PET-MAD (a learned potential, unrelaxed) run on Se-doped a-Ti0.50(Si,Ge)0.50/Si0.5Ge0.5 contact stack (wide sample 1, dopant occupying Ge site 5 in the film, next to 1 Ti, 1 Ge and 2 Si) finished: impurity segregation energy from the bulk = -1.59 eV
r2SCAN (VASP, relaxed) run on Ga for Si in plane 3 (site 1, with 3 Ge and 1 Si as neighbours) at a contact of amorphous Ti0.50(Si,Ge)0.50 on Si0.5Ge0.5, sample 4 finished: impurity segregation energy from the bulk = -0.569 eV, n-SBH change = 0.315 eV, volume change on adding the dopant = -1.43 Å^3
PET-MAD (a learned potential, unrelaxed) run on S_Si defect coordinated to 1 Ge and 3 Si at site 1 in plane 4 of Si0.5Ge0.5/a-Ti0.33(Si,Ge)0.67 junction sample 4 finished: impurity segregation energy from the bulk = -0.0443 eV
PET-MAD (a learned potential, unrelaxed) run on Sb-doped a-Ti0.50(Si,Ge)0.50/Si0.5Ge0.5 contact stack (wide sample 3, dopant occupying Ge site 17 in the film, next to 5 Ti, 1 Ge and 3 Si) finished: impurity segregation energy from the bulk = 0.127 eV
r2SCAN (VASP, unrelaxed) run on B substituting for Si in plane 4 (site 1, 4 Si neighbors) at the a-Ti0.50Si0.50/Si interface, sample 1 finished: impurity segregation energy from the bulk = -0.706 eV, n-SBH change = 0.643 eV
r2SCAN (VASP, relaxed) run on In for Si in plane 3 (site 2, with 4 Si as neighbours) at a contact of amorphous Ti0.50Si0.50 on Si, sample 10 finished: impurity segregation energy from the bulk = -1.09 eV, n-SBH change = 0.352 eV, volume change on adding the dopant = 3.12 Å^3
r2SCAN (VASP, unrelaxed) run on Sb for Si in the film (site 4, with 7 Ti and 3 Si as neighbours) at a contact of amorphous Ti0.50Si0.50 on Si, sample 3 finished: impurity segregation energy from the bulk = 0.607 eV, n-SBH change = -0.0124 eV
PET-MAD (a learned potential, unrelaxed) run on Se-on-Si substitution with 5 Ti and 1 Si neighbours in the film of the a-Ti0.50Si0.50-on-Si contact (site 6, sample 10) finished: impurity segregation energy from the bulk = -1.61 eV